Hf0.5Zr0.5O2 in the tetragonal P42/nmc phase, fully relaxed, single Hf16Zr16O64 SQS / r²SCAN+rVV10 / effective coordination number of Hf 6.6 / average bond distance of Hf to its bonded neighbors 2.141 Å / effective coordination number of Zr 6.7 / average bond distance of Zr to its bonded neighbors 2.154 Å / effective coordination number of O 3.3 / average bond distance of O to its bonded neighbors 2.147 Å
HfO2 with the monoclinic P21/c crystal structure, +3% biaxial strain relative to the polar phase's (001) plane, lowest-energy orientation for this phase / r²SCAN+rVV10 / effective coordination number of Hf 6.7 / average bond distance of Hf to its bonded neighbors 2.131 Å / effective coordination number of O 3.4 / average bond distance of O to its bonded neighbors 2.133 Å